| Compound | System | Functional | Remark | Result |
|---|---|---|---|---|
| amorphous indium zinc oxide with an atomic In:Zn ratio of 1:5 | O atom (bonded to 4 Zn; 3.56 Å from the defect) at an O vacancy (charge 0; the missing O was bonded to 1 In and 3 Zn; nearest metals Zn at 1.5 Å, Zn at 2.0 Å, Zn at 2.4 Å, In at 2.5 Å and Zn at 3.1 Å) | r2SCAN | such values missed their lab check; a learned potential made the glass | C_Q (e²qQ/h) of ¹⁷O -1.60 MHz; asymmetry parameter of the nuclear quadrupole interaction 0.80 |
| MoOI$_4$* → MoI$_4$* + O* on the Si-terminated Mo$_5$Si$_3$(110) surface | - | RPBE//rev-vdW-DF2 | this method puts whole depositions too far uphill | energy change of the surface reaction, each species adsorbed on its own -0.36 eV |